Computed values

Formula, Space group, System, Method, Remark, Result
AlPt₅Mg₄, P4/mmm, "Al-site Ga (Ga_{Al}), 1 of 4 replaced", HSE06, -, electronic density of states near the Fermi level (within about 0.4 eV) 0.202 states/eV per atom
Ni₂Co₄Ir, R3m, -, r2SCAN, -, formation energy from the elements 0.05 eV atom⁻¹
β-bismuth iron oxide, Pnma, "(0 0 1) slab, 5.4 Å thin film", PBEsol, not the ground state, E_vac − E_CBM 3.67 eV
LaSrSi₄, I4̄m2, -, optB88-vdW, -, electronic density of states near the Fermi level (within about 0.4 eV) 0.328 states/eV per atom